Zr3Ga3C5 (P63/mmc) | r2SCAN | ρ: 6.53 g/cm³ | ΔE vs. competing phases: 194 meV/atom | cohesive energy (E_coh): 6.15 eV atom⁻¹ | electronic DOS g(E_F): 0.09 per eV per atom